DFT results

Formula  Space group  System  Functional  Result
NbFeIrAl  #216  -  PBEsol  DOS near E_F (about ±0.4 eV) 0.550 states/eV per atom; spin polarisation of the electronic states near the Fermi level 70.96 %; largest local magnetic moment (spin contribution) 1.049 Bohr magnetons
Zr3Ta5C8  C2/m  neutral C vacancy (site 3 of 4), 48-atom cell  HSE06  DOS near E_F (about ±0.4 eV) 0.204 states/eV per atom
HfTa3Si2  Fmm2  neutral Hf vacancy, 36-atom cell  LDA  DOS near E_F (about ±0.4 eV) 0.574 states/eV per atom
δ′-Ti2N  -  point defect Al_Ti, 5% Al-doped  r2SCAN  DOS near E_F (about ±0.4 eV) 0.457 states/eV per atom
ZrPtSe2Te2  #156  -  TM  DOS near E_F (about ±0.4 eV) 0.234 states/eV per atom
Nb2WSi3C6  #156  point defect Sn_C (site 1 of 6), on 1 of 24 sublattice sites  PBEsol  DOS near E_F (about ±0.4 eV) 0.314 states/eV per atom
Sc4GeS2  #11  point defect Pb_Ge, on 1 of 4 sublattice sites  TM  DOS near E_F (about ±0.4 eV) 0.643 states/eV per atom
Hf4NiSi  #97  neutral point defect V_Si, supercell size: 24 atoms  r2SCAN  DOS near E_F (about ±0.4 eV) 1.029 states/eV per atom
Nb3Mo2  I4/mmm  Mn substituting for Mo, 1 in 10  r2SCAN+SOC  DOS near E_F (about ±0.4 eV) 0.747 states/eV per atom
HfZr3N4  #12  point defect C_N (next to 1 Hf and 5 Zr), 6.25% C-doped  MGGAC  DOS near E_F (about ±0.4 eV) 0.316 states/eV per atom
IrGe4  #152  point defect Re_Ir, on 1 of 6 sublattice sites  HISS  DOS near E_F (about ±0.4 eV) 0.221 states/eV per atom
Mo3Co  #223  -  PBEsol  DOS near E_F (about ±0.4 eV) 1.133 states/eV per atom; spin polarisation of the electronic states near the Fermi level -15.08 %; largest local magnetic moment (spin contribution) 0.923 Bohr magnetons